{"compound": "hexagonal Ti4SnSiC2", "space_group": "No. 187", "system": "+1% uniaxial deformation along [11-20]", "method": "r²SCAN", "near-Fermi-level density of states (DOS, window half-width ≈ 0.2 eV) [states/eV per atom]": 0.395, "E(ε) − E(0) [meV per atom]": 1.057, "applied uniaxial stress (σ > 0 for tension) [GPa]": 2.519}
{"compound": "trigonal Hf2TiW3C2", "space_group": "No. 156", "system": "(0001) in-plane biaxial strain of +2.25%, no out-of-plane cell relaxation", "method": "SCAN", "near-Fermi-level density of states (DOS, window half-width ≈ 0.2 eV) [states/eV per atom]": 0.940}
{"compound": "orthorhombic Ni3AgCuGa3", "space_group": "No. 25", "system": "at p = 8 GPa", "method": "TASK", "near-Fermi-level density of states (DOS, window half-width ≈ 0.2 eV) [states/eV per atom]": 0.421}
{"compound": "tetragonal PtPd6Hg", "space_group": "No. 123", "method": "GGA-PBEsol", "near-Fermi-level density of states (DOS, window half-width ≈ 0.2 eV) [states/eV per atom]": 1.625}
{"compound": "Na2NiS2", "space_group": "Ibam", "method": "r²SCAN", "remark": "not the ground state", "near-Fermi-level density of states (DOS, window half-width ≈ 0.2 eV) [states/eV per atom]": 0.401, "spin polarization around the Fermi energy [%]": -91.44, "maximum local spin moment [μB]": 1.294}
{"compound": "orthorhombic VMo6Cr", "space_group": "No. 65", "method": "WC", "near-Fermi-level density of states (DOS, window half-width ≈ 0.2 eV) [states/eV per atom]": 0.623}
{"compound": "tetragonal Li2LaSi2", "space_group": "No. 123", "method": "HSE12s", "near-Fermi-level density of states (DOS, window half-width ≈ 0.2 eV) [states/eV per atom]": 0.429}
{"compound": "cubic La3Tl", "space_group": "No. 221", "method": "GGA-PBEsol", "near-Fermi-level density of states (DOS, window half-width ≈ 0.2 eV) [states/eV per atom]": 1.411, "average Fermi velocity [10⁵ m/s]": 2.957}
{"compound": "monoclinic PtPdSi2", "space_group": "No. 11", "system": "+2.4% (010) biaxial strain", "method": "SCAN", "near-Fermi-level density of states (DOS, window half-width ≈ 0.2 eV) [states/eV per atom]": 0.259}
{"compound": "TiSe2", "space_group": "P63mc", "method": "r²SCAN+D3(BJ)", "near-Fermi-level density of states (DOS, window half-width ≈ 0.2 eV) [states/eV per atom]": 0.258, "GH [GPa]": 21.60, "VRH Young's modulus [GPa]": 54.29, "relative energy (octahedral 1T polymorph taken as zero) [meV per atom]": 6.47, "Hill-averaged Poisson ratio": 0.257}
{"compound": "orthorhombic TiNbRu3Al3", "space_group": "No. 25", "method": "OFR2", "near-Fermi-level density of states (DOS, window half-width ≈ 0.2 eV) [states/eV per atom]": 0.717}
{"compound": "rhombohedral Fe3RhSi4", "space_group": "No. 146", "method": "LDA", "near-Fermi-level density of states (DOS, window half-width ≈ 0.2 eV) [states/eV per atom]": 0.795, "spin polarization around the Fermi energy [%]": 18.37, "maximum local spin moment [μB]": 0.371}
{"compound": "tetragonal AgAl2Se4", "space_group": "No. 111", "method": "HSE", "near-Fermi-level density of states (DOS, window half-width ≈ 0.2 eV) [states/eV per atom]": 0.449, "GH [GPa]": 12.77, "VRH Young's modulus [GPa]": 34.26, "elastic constant C11 [GPa]": 55.20, "elastic constant C12 [GPa]": 41.00, "elastic constant C13 [GPa]": 22.40}
{"compound": "tetragonal CdCo2AsP", "space_group": "No. 107", "method": "HSE", "near-Fermi-level density of states (DOS, window half-width ≈ 0.2 eV) [states/eV per atom]": 0.232, "spin polarization around the Fermi energy [%]": 29.47, "maximum local spin moment [μB]": 0.943}
{"compound": "orthorhombic Zr2Zn3Al3", "space_group": "No. 47", "system": "-1.5% (100) biaxial strain", "method": "GAM", "near-Fermi-level density of states (DOS, window half-width ≈ 0.2 eV) [states/eV per atom]": 0.311, "E(ε) − E(0) [meV per atom]": 5.925, "mean biaxial stress (tension positive) [GPa]": -3.609}
{"compound": "Cu3Ni3Sn2", "space_group": "Pm", "system": "+2.4% biaxial strain in the (010) plane", "method": "r²SCAN", "near-Fermi-level density of states (DOS, window half-width ≈ 0.2 eV) [states/eV per atom]": 0.490, "E(ε) − E(0) [meV per atom]": 10.45, "mean biaxial stress (tension positive) [GPa]": 5.075}